First-principles data

Crystal; Symmetry; System; Theory; Remark; Result
TiCoCu2; Pmmm; -; PW91; -; "Fermi-surface average of v_F 3.168 10⁵ m/s; spin polarization near the Fermi level -21.26 %; largest local spin magnetic moment μ_spin 0.684 μB"
ordered ZnSe0.8Te0.2; I-4m2; -; PBEsol; -; effective mass of electrons 0.09 mₑ
CsRbSn2Br6; P4/mmm; +3% biaxial strain in the (100) plane; r²SCAN; doubtful; strain energy E_s 10.69 meV per atom
Li8VO6; R-3; -; LDA; -; average volume per atom 7.8 A^3/atom